Computed values

NaSbO3 (P4/mbm) was studied in DFT-r2SCAN (remark: doubtful: it includes the strain energy of another functional's geometry), where its ΔH_f equals -1.78 eV atom⁻¹.